First-principles data

AlRhF6 [R-3], +3% [1-100] uniaxial strain; DFT (r2SCAN); lowest Γ-point phonon frequency excluding acoustic modes (imaginary reported as negative) 158.2 cm^-1; average high-frequency dielectric constant 2.663; mean long-wavelength refractive index 1.632
V4NiPd [Cmmm], -3% biaxial strain in the (001) plane; DFT (r2SCAN); lowest Γ-point phonon frequency excluding acoustic modes (imaginary reported as negative) 117.8 cm^-1